Relaxed structures from a DFT study of the reaction N-H* + N-Ga(NH2)2* → (N)2Ga(NH2)* + NH3 (condensation; following N-H* + GaMe3 → N-GaMe2* + CH4 and then N-GaMe2* + NH3 → N-GaMe(NH2)* + CH4 and then N-GaMe(NH2)* + NH3 → N-Ga(NH2)2* + CH4; the grafted Ga is bonded to one N and one NH2 of the surface) on AlN(10-10), with one NH2 on each top Al and one H on each top N

They can include metastable forms and reference structures, such as a clean host or a free molecule. Learned potentials proposed many of the starting structures, and made any amorphous part.

A slab (Al48CGaH40N61), relaxed in r2SCAN+rVV10 with the first 72 atoms held:
151
Lattice="10.556 0 0 -4.6852 8.7729 0 0 0 27.5" pbc="T T F"
H 1.182 0.505 6
H 3.92 1.971 6
H 6.657 3.428 6
H -1.161 4.895 6
H 1.577 6.352 6
H 4.315 7.818 6
H 2.739 0.37 6.476
H 5.476 1.83 6.475
H 8.215 3.294 6.476
H 0.396 4.754 6.476
H 3.135 6.218 6.476
H 5.872 7.679 6.476
N 1.778 0.233 6.77
N 4.515 1.695 6.77
N 7.253 3.156 6.77
N -0.566 4.62 6.77
N 2.173 6.081 6.771
N 4.91 7.544 6.77
H 8.093 1.277 7.665
H 0.274 2.738 7.665
H 3.012 4.201 7.665
H 5.75 5.662 7.665
H -2.068 7.125 7.665
H 0.67 8.586 7.665
Al 1.391 0.721 8.49
Al 4.128 2.183 8.49
Al 6.866 3.645 8.49
Al -0.952 5.107 8.49
Al 1.786 6.569 8.49
Al 4.524 8.031 8.49
N 8.298 0.921 8.608
N 0.48 2.384 8.607
N 3.218 3.846 8.607
N 5.956 5.308 8.607
N -1.863 6.77 8.607
N 0.875 8.232 8.607
N 3.023 0.95 9.423
N 5.761 2.412 9.423
N -2.057 3.875 9.423
N 0.681 5.337 9.423
N 3.418 6.799 9.423
N -4.4 8.261 9.423
Al 6.633 0.752 9.457
Al 9.371 2.214 9.457
Al 1.553 3.676 9.457
Al 4.29 5.138 9.457
Al 7.028 6.6 9.457
Al -0.79 8.062 9.457
Al 0.003 0.001 11.213
N 6.924 0.212 11.232
Al 2.741 1.463 11.213
N -0.894 1.674 11.232
Al 5.479 2.925 11.213
N 1.844 3.136 11.232
Al -2.339 4.387 11.213
N 4.581 4.598 11.232
Al 0.398 5.849 11.213
N -3.237 6.06 11.232
Al 3.136 7.311 11.213
N -0.499 7.522 11.232
Al 5.278 0.001 12.131
N 1.648 0.214 12.116
Al 8.016 1.463 12.131
N 4.386 1.676 12.116
Al 0.198 2.925 12.131
N 7.124 3.138 12.116
Al 2.936 4.387 12.131
N -0.694 4.6 12.116
Al 5.673 5.849 12.131
N 2.043 6.062 12.116
Al -2.145 7.311 12.131
N 4.781 7.524 12.116
Al 1.368 0.731 13.903
N 8.294 0.943 13.918
Al 4.109 2.193 13.901
N 0.476 2.407 13.921
Al 6.848 3.658 13.905
N 3.214 3.869 13.92
Al -0.967 5.122 13.91
N 5.95 5.331 13.921
Al 1.765 6.579 13.913
N -1.867 6.791 13.917
Al 4.497 8.04 13.908
N 0.873 8.253 13.921
Al 6.654 0.726 14.82
N 3.019 0.939 14.792
Al -1.174 2.197 14.817
N 5.757 2.402 14.797
Al 1.566 3.663 14.82
N -2.061 3.873 14.804
Al 4.302 5.122 14.821
N 0.675 5.335 14.822
Al -3.511 6.581 14.819
N 3.407 6.795 14.822
Al -0.773 8.033 14.819
N 6.143 8.251 14.796
Al 10.532 0.026 16.562
N 6.932 0.207 16.618
Al 2.723 1.494 16.558
N 9.644 1.675 16.606
Al 5.46 2.954 16.564
N 1.844 3.148 16.606
Al -2.344 4.419 16.58
N 4.582 4.61 16.61
Al 0.422 5.859 16.626
N -3.223 6.074 16.609
Al 3.098 7.296 16.62
N -0.491 7.51 16.612
N 1.645 0.204 17.378
N 4.395 1.652 17.402
N 7.123 3.136 17.403
N -0.685 4.566 17.444
N 4.79 7.506 17.434
Al 8.006 1.472 17.536
Al 0.214 2.885 17.53
Al 2.944 4.385 17.542
Al 5.702 5.826 17.533
N 2.048 6.051 17.544
Al -2.136 7.328 17.541
Al 0.594 8.766 17.485
H 1.443 0.588 18.311
H 4.159 2.015 18.337
H 6.895 3.505 18.338
H -0.789 4.862 18.423
H 4.66 7.795 18.404
N 0.571 2.341 19.228
N 3.35 3.754 19.224
N 6.088 5.29 19.242
N 8.065 1.22 19.343
N -1.888 7.14 19.328
N 0.867 8.294 19.28
H 4.302 3.911 19.536
Ga 1.802 6.529 19.461
H 6.993 5.627 19.559
H 6.132 0.232 19.729
H 1.48 2.378 19.665
H -0.046 8.21 19.733
H -1.271 6.461 19.775
H 8.475 0.466 19.873
H -0.129 1.985 19.861
H 8.043 2.039 19.938
H 2.747 3.931 20.016
H 0.539 4.417 20.03
H 5.438 5.444 20
H -2.571 7.478 19.99
N 0.441 5.418 20.197
H 4.251 7.223 20.292
C 3.311 6.859 20.71
H 0.395 5.528 21.206
H 3.541 5.938 21.249
H 2.974 7.593 21.449

A slab (Al48CGaH40N61), relaxed in r2SCAN+rVV10 with the first 72 atoms held:
151
Lattice="10.556 0 0 -4.6852 8.7729 0 0 0 27.5" pbc="T T F"
H 1.182 0.505 6
H 3.92 1.971 6
H 6.657 3.428 6
H -1.161 4.895 6
H 1.577 6.352 6
H 4.315 7.818 6
H 2.739 0.37 6.476
H 5.476 1.83 6.475
H 8.215 3.294 6.476
H 0.396 4.754 6.476
H 3.135 6.218 6.476
H 5.872 7.679 6.476
N 1.778 0.233 6.77
N 4.515 1.695 6.77
N 7.253 3.156 6.77
N -0.566 4.62 6.77
N 2.173 6.081 6.771
N 4.91 7.544 6.77
H 8.093 1.277 7.665
H 0.274 2.738 7.665
H 3.012 4.201 7.665
H 5.75 5.662 7.665
H -2.068 7.125 7.665
H 0.67 8.586 7.665
Al 1.391 0.721 8.49
Al 4.128 2.183 8.49
Al 6.866 3.645 8.49
Al -0.952 5.107 8.49
Al 1.786 6.569 8.49
Al 4.524 8.031 8.49
N 8.298 0.921 8.608
N 0.48 2.384 8.607
N 3.218 3.846 8.607
N 5.956 5.308 8.607
N -1.863 6.77 8.607
N 0.875 8.232 8.607
N 3.023 0.95 9.423
N 5.761 2.412 9.423
N -2.057 3.875 9.423
N 0.681 5.337 9.423
N 3.418 6.799 9.423
N -4.4 8.261 9.423
Al 6.633 0.752 9.457
Al 9.371 2.214 9.457
Al 1.553 3.676 9.457
Al 4.29 5.138 9.457
Al 7.028 6.6 9.457
Al -0.79 8.062 9.457
Al 0.003 0.001 11.213
N 6.924 0.212 11.232
Al 2.741 1.463 11.213
N -0.894 1.674 11.232
Al 5.479 2.925 11.213
N 1.844 3.136 11.232
Al -2.339 4.387 11.213
N 4.581 4.598 11.232
Al 0.398 5.849 11.213
N -3.237 6.06 11.232
Al 3.136 7.311 11.213
N -0.499 7.522 11.232
Al 5.278 0.001 12.131
N 1.648 0.214 12.116
Al 8.016 1.463 12.131
N 4.386 1.676 12.116
Al 0.198 2.925 12.131
N 7.124 3.138 12.116
Al 2.936 4.387 12.131
N -0.694 4.6 12.116
Al 5.673 5.849 12.131
N 2.043 6.062 12.116
Al -2.145 7.311 12.131
N 4.781 7.524 12.116
Al 1.368 0.732 13.905
N 8.294 0.943 13.917
Al 4.109 2.193 13.901
N 0.476 2.407 13.921
Al 6.848 3.657 13.903
N 3.212 3.868 13.92
Al -0.966 5.122 13.908
N 5.95 5.331 13.921
Al 1.767 6.58 13.913
N -1.867 6.792 13.918
Al 4.498 8.04 13.91
N 0.871 8.252 13.921
Al 6.655 0.724 14.819
N 3.019 0.939 14.797
Al 9.384 2.193 14.82
N 5.757 2.401 14.792
Al 1.566 3.661 14.821
N -2.058 3.872 14.796
Al 4.3 5.123 14.82
N 0.675 5.335 14.822
Al -3.514 6.585 14.817
N 3.407 6.795 14.821
Al -0.775 8.034 14.82
N 6.144 8.255 14.804
Al 10.531 0.02 16.58
N 6.932 0.199 16.612
Al 2.724 1.492 16.564
N 9.646 1.672 16.609
Al 5.46 2.955 16.558
N 1.836 3.143 16.61
Al -2.349 4.422 16.562
N 4.573 4.606 16.606
Al 0.43 5.871 16.62
N -3.225 6.077 16.606
Al 3.111 7.295 16.626
N -0.497 7.514 16.617
N 1.648 0.211 17.403
N 4.399 1.654 17.402
N 7.132 3.134 17.378
N -0.686 4.581 17.434
N 4.802 7.496 17.443
Al 7.999 1.465 17.54
Al 0.203 2.889 17.533
Al 2.934 4.379 17.542
Al 5.699 5.814 17.53
N 2.048 6.051 17.544
Al -2.145 7.325 17.537
Al 0.6 8.769 17.485
H 1.469 0.606 18.338
H 4.229 2.052 18.337
H 6.924 3.514 18.311
H -0.856 4.851 18.403
H 4.615 7.747 18.423
N 0.434 2.269 19.242
N 3.231 3.692 19.224
N 5.951 5.217 19.229
N 8.017 1.154 19.328
N -1.968 7.133 19.342
N 0.846 8.283 19.28
H 2.572 2.988 19.537
Ga 1.789 6.522 19.461
H -0.347 1.698 19.556
H 6.117 0.222 19.725
H 5.417 4.479 19.664
H -0.063 8.204 19.737
H 8.241 0.265 19.775
H 6.645 5.591 19.857
H -1.551 6.383 19.873
H -2.633 7.604 19.942
H 8.127 1.911 19.988
H 0.662 2.894 20.003
H 3.421 4.292 20.016
H 4.248 6.397 20.028
N 3.469 7.033 20.197
H -0.145 4.866 20.289
C 0.674 5.453 20.71
H 3.404 7.129 21.206
H 1.313 4.756 21.256
H 0.242 6.141 21.444

A slab (Al48GaH39N62), relaxed in r2SCAN+rVV10 with the first 72 atoms held:
150
Lattice="10.556 0 0 -4.6852 8.7729 0 0 0 27.5" pbc="T T F"
H 1.182 0.505 6
H 3.92 1.971 6
H 6.657 3.428 6
H -1.161 4.895 6
H 1.577 6.352 6
H 4.315 7.818 6
H 2.739 0.37 6.476
H 5.476 1.83 6.475
H 8.215 3.294 6.476
H 0.396 4.754 6.476
H 3.135 6.218 6.476
H 5.872 7.679 6.476
N 1.778 0.233 6.77
N 4.515 1.695 6.77
N 7.253 3.156 6.77
N -0.566 4.62 6.77
N 2.173 6.081 6.771
N 4.91 7.544 6.77
H 8.093 1.277 7.665
H 0.274 2.738 7.665
H 3.012 4.201 7.665
H 5.75 5.662 7.665
H -2.068 7.125 7.665
H 0.67 8.586 7.665
Al 1.391 0.721 8.49
Al 4.128 2.183 8.49
Al 6.866 3.645 8.49
Al -0.952 5.107 8.49
Al 1.786 6.569 8.49
Al 4.524 8.031 8.49
N 8.298 0.921 8.608
N 0.48 2.384 8.607
N 3.218 3.846 8.607
N 5.956 5.308 8.607
N -1.863 6.77 8.607
N 0.875 8.232 8.607
N 3.023 0.95 9.423
N 5.761 2.412 9.423
N -2.057 3.875 9.423
N 0.681 5.337 9.423
N 3.418 6.799 9.423
N -4.4 8.261 9.423
Al 6.633 0.752 9.457
Al 9.371 2.214 9.457
Al 1.553 3.676 9.457
Al 4.29 5.138 9.457
Al 7.028 6.6 9.457
Al -0.79 8.062 9.457
Al 0.003 0.001 11.213
N 6.924 0.212 11.232
Al 2.741 1.463 11.213
N -0.894 1.674 11.232
Al 5.479 2.925 11.213
N 1.844 3.136 11.232
Al -2.339 4.387 11.213
N 4.581 4.598 11.232
Al 0.398 5.849 11.213
N -3.237 6.06 11.232
Al 3.136 7.311 11.213
N -0.499 7.522 11.232
Al 5.278 0.001 12.131
N 1.648 0.214 12.116
Al 8.016 1.463 12.131
N 4.386 1.676 12.116
Al 0.198 2.925 12.131
N 7.124 3.138 12.116
Al 2.936 4.387 12.131
N -0.694 4.6 12.116
Al 5.673 5.849 12.131
N 2.043 6.062 12.116
Al -2.145 7.311 12.131
N 4.781 7.524 12.116
Al 1.367 0.731 13.905
N 8.294 0.944 13.917
Al 4.109 2.193 13.901
N 0.476 2.407 13.921
Al 6.849 3.658 13.905
N 3.213 3.868 13.922
Al -0.968 5.122 13.908
N 5.95 5.33 13.921
Al 1.766 6.579 13.913
N -1.867 6.792 13.917
Al 4.498 8.041 13.907
N 0.872 8.252 13.922
Al 6.655 0.725 14.82
N 3.02 0.939 14.796
Al -1.174 2.196 14.817
N 5.757 2.4 14.796
Al 1.565 3.661 14.822
N -2.059 3.874 14.801
Al 4.303 5.123 14.821
N 0.674 5.333 14.819
Al -3.513 6.585 14.817
N 3.409 6.794 14.818
Al -0.774 8.033 14.821
N 6.142 8.254 14.801
Al 10.524 0.021 16.574
N 6.932 0.204 16.617
Al 2.728 1.491 16.561
N 9.644 1.675 16.605
Al 5.459 2.95 16.561
N 1.843 3.142 16.612
Al -2.339 4.426 16.574
N 4.58 4.604 16.612
Al 0.42 5.862 16.618
N -3.225 6.077 16.605
Al 3.111 7.299 16.617
N -0.494 7.513 16.617
N 1.645 0.205 17.38
N 4.396 1.654 17.41
N 7.13 3.135 17.38
N -0.682 4.567 17.446
N 4.799 7.495 17.445
Al 8.005 1.467 17.538
Al 0.213 2.882 17.534
Al 2.937 4.387 17.531
Al 5.702 5.814 17.534
N 2.047 6.054 17.52
Al -2.141 7.324 17.539
Al 0.597 8.767 17.491
H 1.453 0.552 18.324
H 4.186 2.049 18.34
H 6.949 3.486 18.324
H -0.788 4.862 18.425
H 4.613 7.746 18.425
N 3.264 3.772 19.239
N 8.048 1.196 19.332
N 0.473 2.38 19.274
N 5.97 5.316 19.274
N -1.94 7.135 19.332
N 0.858 8.286 19.288
Ga 1.797 6.523 19.419
H 6.124 0.227 19.733
H -0.273 1.854 19.714
H 1.35 2.117 19.698
H 5.695 4.439 19.691
H 6.822 5.638 19.718
H -0.055 8.206 19.74
H 8.267 0.313 19.791
H 2.445 3.598 19.807
H 3.851 4.362 19.815
H -1.324 6.464 19.79
H 8.151 1.961 19.985
H -2.632 7.473 19.986
H 0.543 4.46 20.141
H 4.211 6.417 20.138
N 0.455 5.47 20.242
N 3.42 7.052 20.24
H 0.398 5.652 21.239
H 3.302 7.2 21.238

A slab (Al48GaH39N62), relaxed in r2SCAN+rVV10 with the first 72 atoms held:
150
Lattice="10.556 0 0 -4.6852 8.7729 0 0 0 27.5" pbc="T T F"
H 1.182 0.505 6
H 3.92 1.971 6
H 6.657 3.428 6
H -1.161 4.895 6
H 1.577 6.352 6
H 4.315 7.818 6
H 2.739 0.37 6.476
H 5.476 1.83 6.475
H 8.215 3.294 6.476
H 0.396 4.754 6.476
H 3.135 6.218 6.476
H 5.872 7.679 6.476
N 1.778 0.233 6.77
N 4.515 1.695 6.77
N 7.253 3.156 6.77
N -0.566 4.62 6.77
N 2.173 6.081 6.771
N 4.91 7.544 6.77
H 8.093 1.277 7.665
H 0.274 2.738 7.665
H 3.012 4.201 7.665
H 5.75 5.662 7.665
H -2.068 7.125 7.665
H 0.67 8.586 7.665
Al 1.391 0.721 8.49
Al 4.128 2.183 8.49
Al 6.866 3.645 8.49
Al -0.952 5.107 8.49
Al 1.786 6.569 8.49
Al 4.524 8.031 8.49
N 8.298 0.921 8.608
N 0.48 2.384 8.607
N 3.218 3.846 8.607
N 5.956 5.308 8.607
N -1.863 6.77 8.607
N 0.875 8.232 8.607
N 3.023 0.95 9.423
N 5.761 2.412 9.423
N -2.057 3.875 9.423
N 0.681 5.337 9.423
N 3.418 6.799 9.423
N -4.4 8.261 9.423
Al 6.633 0.752 9.457
Al 9.371 2.214 9.457
Al 1.553 3.676 9.457
Al 4.29 5.138 9.457
Al 7.028 6.6 9.457
Al -0.79 8.062 9.457
Al 0.003 0.001 11.213
N 6.924 0.212 11.232
Al 2.741 1.463 11.213
N -0.894 1.674 11.232
Al 5.479 2.925 11.213
N 1.844 3.136 11.232
Al -2.339 4.387 11.213
N 4.581 4.598 11.232
Al 0.398 5.849 11.213
N -3.237 6.06 11.232
Al 3.136 7.311 11.213
N -0.499 7.522 11.232
Al 5.278 0.001 12.131
N 1.648 0.214 12.116
Al 8.016 1.463 12.131
N 4.386 1.676 12.116
Al 0.198 2.925 12.131
N 7.124 3.138 12.116
Al 2.936 4.387 12.131
N -0.694 4.6 12.116
Al 5.673 5.849 12.131
N 2.043 6.062 12.116
Al -2.145 7.311 12.131
N 4.781 7.524 12.116
Al 1.368 0.732 13.905
N 8.294 0.943 13.916
Al 4.108 2.193 13.902
N 0.475 2.407 13.92
Al 6.85 3.658 13.906
N 3.212 3.867 13.919
Al -0.967 5.121 13.909
N 5.95 5.33 13.921
Al 1.766 6.58 13.911
N -1.868 6.791 13.918
Al 4.5 8.041 13.909
N 0.87 8.252 13.921
Al 6.654 0.725 14.818
N 3.018 0.939 14.798
Al 9.382 2.194 14.819
N 5.757 2.401 14.795
Al 1.565 3.661 14.819
N -2.057 3.874 14.806
Al 4.3 5.121 14.82
N 0.675 5.336 14.818
Al -3.513 6.582 14.818
N 3.409 6.794 14.815
Al -0.776 8.033 14.82
N 6.146 8.254 14.805
Al 10.532 0.02 16.58
N 6.929 0.199 16.61
Al 2.724 1.493 16.565
N 9.642 1.666 16.604
Al 5.46 2.955 16.561
N 1.836 3.14 16.605
Al -2.34 4.425 16.582
N 4.57 4.604 16.608
Al 0.424 5.866 16.616
N -3.228 6.076 16.609
Al 3.113 7.298 16.612
N -0.499 7.514 16.617
N 1.646 0.213 17.41
N 4.398 1.655 17.407
N 7.132 3.132 17.385
N -0.677 4.58 17.445
N 4.8 7.496 17.441
Al 7.999 1.46 17.54
Al 0.198 2.887 17.525
Al 2.928 4.378 17.54
Al 5.695 5.812 17.53
N 2.052 6.056 17.525
Al -2.147 7.321 17.54
Al 0.596 8.77 17.481
H 4.211 2.051 18.34
H 6.93 3.491 18.325
H 1.492 0.595 18.353
H -0.744 4.84 18.437
H 4.616 7.749 18.419
N 0.427 2.287 19.247
N 3.177 3.701 19.23
N 5.908 5.245 19.246
N 7.992 1.137 19.328
N -1.952 7.104 19.34
N 0.822 8.269 19.28
Ga 1.802 6.546 19.414
H -0.286 1.611 19.511
H 2.481 3.029 19.543
H 5.433 4.448 19.645
H 6.06 0.218 19.748
H -0.105 8.158 19.701
H 8.212 0.245 19.771
H 6.674 5.54 19.834
H -1.506 6.313 19.788
H 8.195 1.89 19.972
H 0.39 3.006 19.959
H 3.446 4.269 20.021
H -2.648 7.487 19.965
H 4.235 6.384 20.058
N 3.444 7.006 20.229
N 0.549 5.45 20.344
H 1.052 4.694 20.798
H 0.151 5.989 21.11
H 3.353 7.089 21.236

A slab (Al48GaH36N61), relaxed in r2SCAN+rVV10 with the first 72 atoms held:
146
Lattice="10.556 0 0 -4.6852 8.7729 0 0 0 27.5" pbc="T T F"
H 1.182 0.505 6
H 3.92 1.971 6
H 6.657 3.428 6
H -1.161 4.895 6
H 1.577 6.352 6
H 4.315 7.818 6
H 2.739 0.37 6.476
H 5.476 1.83 6.475
H 8.215 3.294 6.476
H 0.396 4.754 6.476
H 3.135 6.218 6.476
H 5.872 7.679 6.476
N 1.778 0.233 6.77
N 4.515 1.695 6.77
N 7.253 3.156 6.77
N -0.566 4.62 6.77
N 2.173 6.081 6.771
N 4.91 7.544 6.77
H 8.093 1.277 7.665
H 0.274 2.738 7.665
H 3.012 4.201 7.665
H 5.75 5.662 7.665
H -2.068 7.125 7.665
H 0.67 8.586 7.665
Al 1.391 0.721 8.49
Al 4.128 2.183 8.49
Al 6.866 3.645 8.49
Al -0.952 5.107 8.49
Al 1.786 6.569 8.49
Al 4.524 8.031 8.49
N 8.298 0.921 8.608
N 0.48 2.384 8.607
N 3.218 3.846 8.607
N 5.956 5.308 8.607
N -1.863 6.77 8.607
N 0.875 8.232 8.607
N 3.023 0.95 9.423
N 5.761 2.412 9.423
N -2.057 3.875 9.423
N 0.681 5.337 9.423
N 3.418 6.799 9.423
N -4.4 8.261 9.423
Al 6.633 0.752 9.457
Al 9.371 2.214 9.457
Al 1.553 3.676 9.457
Al 4.29 5.138 9.457
Al 7.028 6.6 9.457
Al -0.79 8.062 9.457
Al 0.003 0.001 11.213
N 6.924 0.212 11.232
Al 2.741 1.463 11.213
N -0.894 1.674 11.232
Al 5.479 2.925 11.213
N 1.844 3.136 11.232
Al -2.339 4.387 11.213
N 4.581 4.598 11.232
Al 0.398 5.849 11.213
N -3.237 6.06 11.232
Al 3.136 7.311 11.213
N -0.499 7.522 11.232
Al 5.278 0.001 12.131
N 1.648 0.214 12.116
Al 8.016 1.463 12.131
N 4.386 1.676 12.116
Al 0.198 2.925 12.131
N 7.124 3.138 12.116
Al 2.936 4.387 12.131
N -0.694 4.6 12.116
Al 5.673 5.849 12.131
N 2.043 6.062 12.116
Al -2.145 7.311 12.131
N 4.781 7.524 12.116
Al 1.368 0.731 13.904
N 8.296 0.943 13.919
Al 4.108 2.193 13.903
N 0.475 2.407 13.92
Al 6.848 3.658 13.904
N 3.213 3.867 13.919
Al -0.967 5.12 13.911
N 5.95 5.331 13.919
Al 1.764 6.581 13.908
N -1.868 6.789 13.919
Al 4.501 8.041 13.908
N 0.871 8.254 13.918
Al 6.65 0.728 14.818
N 3.015 0.94 14.797
Al -1.169 2.193 14.822
N 5.758 2.406 14.796
Al 1.566 3.66 14.82
N -2.061 3.868 14.805
Al 4.303 5.12 14.819
N 0.679 5.336 14.821
Al -3.513 6.578 14.822
N 3.407 6.791 14.813
Al -0.774 8.036 14.82
N -4.408 8.253 14.805
Al 10.54 0.017 16.579
N 6.926 0.203 16.605
Al 2.721 1.487 16.566
N 9.659 1.673 16.614
Al 5.464 2.955 16.565
N 1.833 3.143 16.606
Al -2.344 4.413 16.579
N 4.58 4.611 16.605
Al 0.415 5.869 16.614
N -3.236 6.062 16.614
Al 3.114 7.311 16.597
N -0.492 7.515 16.607
N 1.656 0.193 17.416
N 4.399 1.65 17.392
N 7.131 3.124 17.413
N -0.677 4.579 17.439
N 4.786 7.5 17.436
Al 8.019 1.445 17.534
Al 0.202 2.9 17.545
Al 2.954 4.348 17.54
Al 5.689 5.831 17.548
N 2.065 6.04 17.542
Al -2.131 7.292 17.541
Al 0.59 8.771 17.52
H 4.179 2.06 18.311
H 1.512 0.56 18.364
H 6.911 3.436 18.366
H -0.918 4.939 18.374
H 4.625 7.888 18.376
N 3.273 3.696 19.211
N 0.868 8.217 19.232
N 8.276 0.939 19.274
N 0.492 2.369 19.272
N 5.92 5.315 19.286
Ga 1.845 6.69 19.325
N -1.839 6.767 19.272
H -0.059 1.608 19.647
H 7.463 0.506 19.695
H 2.696 2.995 19.655
H 4.162 3.827 19.677
H 6.851 5.318 19.681
H -1.008 7.197 19.667
H 8.619 1.631 19.928
H -2.589 6.881 19.941
H 0.622 3.047 20.013
H 5.282 5.664 19.993
H 0.66 8.724 20.08
H 2.867 5.124 20.838
N 2.696 6.121 20.82
H 2.368 6.474 21.707

A slab (Al48GaH36N61), relaxed in r2SCAN+rVV10 with the first 72 atoms held:
146
Lattice="10.556 0 0 -4.6852 8.7729 0 0 0 27.5" pbc="T T F"
H 1.182 0.505 6
H 3.92 1.971 6
H 6.657 3.428 6
H -1.161 4.895 6
H 1.577 6.352 6
H 4.315 7.818 6
H 2.739 0.37 6.476
H 5.476 1.83 6.475
H 8.215 3.294 6.476
H 0.396 4.754 6.476
H 3.135 6.218 6.476
H 5.872 7.679 6.476
N 1.778 0.233 6.77
N 4.515 1.695 6.77
N 7.253 3.156 6.77
N -0.566 4.62 6.77
N 2.173 6.081 6.771
N 4.91 7.544 6.77
H 8.093 1.277 7.665
H 0.274 2.738 7.665
H 3.012 4.201 7.665
H 5.75 5.662 7.665
H -2.068 7.125 7.665
H 0.67 8.586 7.665
Al 1.391 0.721 8.49
Al 4.128 2.183 8.49
Al 6.866 3.645 8.49
Al -0.952 5.107 8.49
Al 1.786 6.569 8.49
Al 4.524 8.031 8.49
N 8.298 0.921 8.608
N 0.48 2.384 8.607
N 3.218 3.846 8.607
N 5.956 5.308 8.607
N -1.863 6.77 8.607
N 0.875 8.232 8.607
N 3.023 0.95 9.423
N 5.761 2.412 9.423
N -2.057 3.875 9.423
N 0.681 5.337 9.423
N 3.418 6.799 9.423
N -4.4 8.261 9.423
Al 6.633 0.752 9.457
Al 9.371 2.214 9.457
Al 1.553 3.676 9.457
Al 4.29 5.138 9.457
Al 7.028 6.6 9.457
Al -0.79 8.062 9.457
Al 0.003 0.001 11.213
N 6.924 0.212 11.232
Al 2.741 1.463 11.213
N -0.894 1.674 11.232
Al 5.479 2.925 11.213
N 1.844 3.136 11.232
Al -2.339 4.387 11.213
N 4.581 4.598 11.232
Al 0.398 5.849 11.213
N -3.237 6.06 11.232
Al 3.136 7.311 11.213
N -0.499 7.522 11.232
Al 5.278 0.001 12.131
N 1.648 0.214 12.116
Al 8.016 1.463 12.131
N 4.386 1.676 12.116
Al 0.198 2.925 12.131
N 7.124 3.138 12.116
Al 2.936 4.387 12.131
N -0.694 4.6 12.116
Al 5.673 5.849 12.131
N 2.043 6.062 12.116
Al -2.145 7.311 12.131
N 4.781 7.524 12.116
Al 1.374 0.741 13.9
N 8.295 0.94 13.916
Al 4.107 2.199 13.905
N 0.471 2.413 13.933
Al 6.853 3.658 13.907
N 3.204 3.865 13.923
Al -0.96 5.117 13.926
N 5.95 5.324 13.918
Al 1.76 6.579 13.905
N -1.868 6.784 13.915
Al 4.508 8.04 13.897
N 0.86 8.252 13.91
Al 6.639 0.734 14.795
N 3.017 0.95 14.807
Al 9.377 2.184 14.836
N 5.757 2.413 14.804
Al 1.561 3.671 14.841
N -2.058 3.862 14.822
Al 4.304 5.107 14.822
Al 7.045 6.567 14.814
N 3.416 6.781 14.773
Al -0.784 8.033 14.811
N -4.393 8.253 14.78
N 0.682 5.35 14.853
Al -0.001 0.023 16.544
Al 3.132 7.312 16.535
N 6.88 0.185 16.558
Al 2.715 1.524 16.572
N 9.629 1.653 16.635
Al 5.477 2.953 16.585
N 1.819 3.175 16.643
Al -2.338 4.378 16.607
N 4.567 4.592 16.617
N 7.323 6.028 16.6
N -0.527 7.512 16.601
Al 0.456 5.902 16.671
N 4.834 7.483 17.341
Al 5.227 0.009 17.447
N 1.663 0.209 17.405
N 4.386 1.676 17.413
N 7.155 3.062 17.48
N -0.667 4.597 17.469
Al 5.682 5.817 17.526
Al -2.171 7.287 17.511
Al 7.984 1.329 17.588
Al 0.176 2.892 17.558
Al 2.921 4.434 17.604
N 2.104 6.173 17.6
H 1.448 0.564 18.345
H 4.208 2.073 18.348
H 4.613 7.894 18.266
H 6.944 3.469 18.402
H -0.845 4.899 18.431
N 7.989 0.279 19.112
N 5.89 5.223 19.245
N 0.295 2.254 19.274
N 3.162 3.703 19.269
N -2.003 6.82 19.288
Ga 2.333 7.367 19.283
N 0.553 8.198 19.251
H 2.519 2.967 19.539
H -0.233 7.562 19.455
H -0.385 1.56 19.564
H 5.187 4.554 19.55
H -2.505 5.977 19.553
H 5.254 0.163 19.947
H 8.208 0.618 20.043
H 3.205 4.375 20.033
H 5.986 5.891 19.999
H -2.257 7.516 19.981
H 0.479 2.853 20.066
N 2.792 6.38 20.803
H 1.981 6.003 21.28
H 3.291 6.941 21.484
